Simulation summary

r²SCAN predicts that Sr$_2$RhIr$_3$Ge$_4$ (P$\bar{4}$m2, #115) has a ⟨V$_{Bader}$⟩(Sr) of 16.9 Å³, a ⟨V$_{Bader}$⟩(Rh) of 19.5 Å³, a ⟨V$_{Bader}$⟩(Ir) of 23.8 Å³ and a ⟨V$_{Bader}$⟩(Ge) of 15.8 Å³.
r²SCAN+rVV10 gives Nd$_3$S$_2$Br$_5$ (Pnma, #62) a ⟨V$_{Bader}$⟩(Nd) of 19.0 Å³, a ⟨V$_{Bader}$⟩(S) of 27.4 Å³ and a ⟨V$_{Bader}$⟩(Br) of 33.0 Å³.
r²SCAN+U predicts that K$_4$NaNi$_3$F$_{12}$ (Im$\bar{3}$m, #229) has a ⟨V$_{Bader}$⟩(K) of 17.7 Å³, a ⟨V$_{Bader}$⟩(Na) of 7.0 Å³, a ⟨V$_{Bader}$⟩(Ni) of 8.1 Å³ and a ⟨V$_{Bader}$⟩(F) of 13.5 Å³.
r²SCAN gives Ba$_8$W$_3$Re$_2$O$_{24}$ (R$\bar{3}$m, #166) a ⟨V$_{Bader}$⟩(Ba) of 22.3 Å³, a ⟨V$_{Bader}$⟩(W) of 9.1 Å³, a ⟨V$_{Bader}$⟩(Re) of 8.7 Å³ and a ⟨V$_{Bader}$⟩(O) of 13.4 Å³.
r²SCAN+U gives Ag$_2$CrH$_2$F$_8$ (C2/m, #12) a ⟨V$_{Bader}$⟩(Ag) of 16.5 Å³, a ⟨V$_{Bader}$⟩(Cr) of 7.2 Å³, a ⟨V$_{Bader}$⟩(H) of 0.9 Å³ and a ⟨V$_{Bader}$⟩(F) of 13.4 Å³.
r²SCAN predicts that Na$_2$Sm$_2$Ti$_3$O$_{10}$ (I4/mmm, #139) has a ⟨V$_{Bader}$⟩(Na) of 9.2 Å³, a ⟨V$_{Bader}$⟩(Sm) of 15.1 Å³, a ⟨V$_{Bader}$⟩(Ti) of 6.6 Å³ and a ⟨V$_{Bader}$⟩(O) of 13.7 Å³.
r²SCAN predicts that Mg$_2$PtAg (Fm$\bar{3}$m, #225) has a ⟨V$_{Bader}$⟩(Mg) of 5.6 Å³, a ⟨V$_{Bader}$⟩(Pt) of 31.7 Å³ and a ⟨V$_{Bader}$⟩(Ag) of 23.4 Å³.
r²SCAN+rVV10 gives LaEuI4 (C2/c) a ⟨V$_{Bader}$⟩(La) of 24.5 Å³, a ⟨V$_{Bader}$⟩(Eu) of 22.4 Å³ and a ⟨V$_{Bader}$⟩(I) of 45.3 Å³.
r²SCAN predicts that Tl$_2$Fe$_3$S$_4$ (Ibam, #72) has a ⟨V$_{Bader}$⟩(Tl) of 27.8 Å³, a ⟨V$_{Bader}$⟩(Fe) of 12.1 Å³ and a ⟨V$_{Bader}$⟩(S) of 25.6 Å³.
r²SCAN gives Hf$_3$Ti$_4$Bi$_2$ (C2/m, #12) a ⟨V$_{Bader}$⟩(Hf) of 21.7 Å³, a ⟨V$_{Bader}$⟩(Ti) of 15.3 Å³ and a ⟨V$_{Bader}$⟩(Bi) of 29.5 Å³.
r²SCAN gives Li$_2$ScInO$_4$ (P2/m, #10) a ⟨V$_{Bader}$⟩(Li) of 3.2 Å³, a ⟨V$_{Bader}$⟩(Sc) of 8.2 Å³, a ⟨V$_{Bader}$⟩(In) of 11.3 Å³ and a ⟨V$_{Bader}$⟩(O) of 14.5 Å³.
r²SCAN gives CuV$_2$Se$_2$S$_2$ (F$\bar{4}$3m, #216) a ⟨V$_{Bader}$⟩(Cu) of 13.8 Å³, a ⟨V$_{Bader}$⟩(V) of 9.8 Å³, a ⟨V$_{Bader}$⟩(Se) of 25.2 Å³ and a ⟨V$_{Bader}$⟩(S) of 22.4 Å³.
r²SCAN gives ZrTa4Nb (P-3m1) a ⟨V$_{Bader}$⟩(Zr) of 15.1 Å³, a ⟨V$_{Bader}$⟩(Ta) of 19.8 Å³ and a ⟨V$_{Bader}$⟩(Nb) of 18.0 Å³.
r²SCAN predicts that Na$_2$ZnO$_2$ (P2$_1$/c, #14) has a ⟨V$_{Bader}$⟩(Na) of 8.8 Å³, a ⟨V$_{Bader}$⟩(Zn) of 11.4 Å³ and a ⟨V$_{Bader}$⟩(O) of 17.8 Å³.
r²SCAN predicts that NaYAs$_2$O$_7$ (C2, #5) has a ⟨V$_{Bader}$⟩(Na) of 9.1 Å³, a ⟨V$_{Bader}$⟩(Y) of 12.7 Å³, a ⟨V$_{Bader}$⟩(As) of 7.7 Å³ and a ⟨V$_{Bader}$⟩(O) of 17.3 Å³.
r²SCAN gives Mg$_3$IrGa$_3$ (C2/m, #12) a ⟨V$_{Bader}$⟩(Mg) of 6.9 Å³, a ⟨V$_{Bader}$⟩(Ir) of 30.7 Å³ and a ⟨V$_{Bader}$⟩(Ga) of 26.1 Å³.
r²SCAN gives CaV$_2$O$_6$ (Pmn2$_1$, #31) a ⟨V$_{Bader}$⟩(Ca) of 12.1 Å³, a ⟨V$_{Bader}$⟩(V) of 7.3 Å³ and a ⟨V$_{Bader}$⟩(O) of 15.5 Å³.
r²SCAN gives Ca$_2$UHfN$_4$ (P2/m, #10) a ⟨V$_{Bader}$⟩(Ca) of 12.1 Å³, a ⟨V$_{Bader}$⟩(U) of 16.6 Å³, a ⟨V$_{Bader}$⟩(Hf) of 11.3 Å³ and a ⟨V$_{Bader}$⟩(N) of 15.0 Å³.
r²SCAN+rVV10 predicts that La$_3$Bi$_2$Sb (Immm, #71) has a ⟨V$_{Bader}$⟩(La) of 25.0 Å³, a ⟨V$_{Bader}$⟩(Bi) of 47.1 Å³ and a ⟨V$_{Bader}$⟩(Sb) of 46.0 Å³.
r²SCAN+rVV10 gives Ba$_3$Bi$_2$Sb$_4$ (C2/m, #12) a ⟨V$_{Bader}$⟩(Ba) of 30.4 Å³, a ⟨V$_{Bader}$⟩(Bi) of 41.3 Å³ and a ⟨V$_{Bader}$⟩(Sb) of 40.1 Å³.
r²SCAN predicts that TiPt2Zn3 (C2/m) has a ⟨V$_{Bader}$⟩(Ti) of 9.3 Å³, a ⟨V$_{Bader}$⟩(Pt) of 20.3 Å³ and a ⟨V$_{Bader}$⟩(Zn) of 12.3 Å³.
r²SCAN+rVV10 gives As$_2$Se$_3$ (R$\bar{3}$m, #166) a ⟨V$_{Bader}$⟩(As) of 17.4 Å³ and a ⟨V$_{Bader}$⟩(Se) of 26.9 Å³.
r²SCAN gives CsSeO3F (P21/c) a ⟨V$_{Bader}$⟩(Cs) of 35.9 Å³, a ⟨V$_{Bader}$⟩(Se) of 8.9 Å³, a ⟨V$_{Bader}$⟩(O) of 19.1 Å³ and a ⟨V$_{Bader}$⟩(F) of 17.3 Å³.
r²SCAN+U+rVV10 gives KTiCl$_4$ (C2/c, #15) a ⟨V$_{Bader}$⟩(K) of 21.1 Å³, a ⟨V$_{Bader}$⟩(Ti) of 9.6 Å³ and a ⟨V$_{Bader}$⟩(Cl) of 31.4 Å³.
r²SCAN predicts that KCaAlF6 (Imma) has a ⟨V$_{Bader}$⟩(K) of 20.7 Å³, a ⟨V$_{Bader}$⟩(Ca) of 11.7 Å³, a ⟨V$_{Bader}$⟩(Al) of 3.0 Å³ and a ⟨V$_{Bader}$⟩(F) of 15.2 Å³.
r²SCAN gives Sr$_3$Zn$_2$In$_4$ (C2/m, #12) a ⟨V$_{Bader}$⟩(Sr) of 21.3 Å³, a ⟨V$_{Bader}$⟩(Zn) of 25.1 Å³ and a ⟨V$_{Bader}$⟩(In) of 35.8 Å³.
r²SCAN+rVV10 gives Rb$_3$As$_2$Br$_9$ (P$\bar{3}$m1, #164) a ⟨V$_{Bader}$⟩(Rb) of 29.5 Å³, a ⟨V$_{Bader}$⟩(As) of 15.6 Å³ and a ⟨V$_{Bader}$⟩(Br) of 36.8 Å³.
r²SCAN+rVV10 gives Na$_3$Ag$_3$MgBr$_8$ (R$\bar{3}$m, #166) a ⟨V$_{Bader}$⟩(Na) of 9.3 Å³, a ⟨V$_{Bader}$⟩(Ag) of 20.1 Å³, a ⟨V$_{Bader}$⟩(Mg) of 6.1 Å³ and a ⟨V$_{Bader}$⟩(Br) of 36.1 Å³.
r²SCAN+rVV10 gives Ba$_8$Rh$_3$S (R$\bar{3}$m, #166) a ⟨V$_{Bader}$⟩(Ba) of 43.3 Å³, a ⟨V$_{Bader}$⟩(Rh) of 41.1 Å³ and a ⟨V$_{Bader}$⟩(S) of 35.7 Å³.
r²SCAN predicts that MgAu6Ga (P4/mmm) has a ⟨V$_{Bader}$⟩(Mg) of 5.6 Å³, a ⟨V$_{Bader}$⟩(Au) of 19.9 Å³ and a ⟨V$_{Bader}$⟩(Ga) of 13.4 Å³.
r²SCAN+U predicts that CuMn$_2$CrO$_6$ (P1, #1) has a ⟨V$_{Bader}$⟩(Cu) of 9.1 Å³, a ⟨V$_{Bader}$⟩(Mn) of 7.4 Å³, a ⟨V$_{Bader}$⟩(Cr) of 7.5 Å³ and a ⟨V$_{Bader}$⟩(O) of 11.2 Å³.
r²SCAN+rVV10 gives C13H15NO4 (P-1) a ⟨V$_{Bader}$⟩(C) of 9.2 Å³, a ⟨V$_{Bader}$⟩(H) of 6.5 Å³, a ⟨V$_{Bader}$⟩(O) of 14.4 Å³ and a ⟨V$_{Bader}$⟩(N) of 14.5 Å³.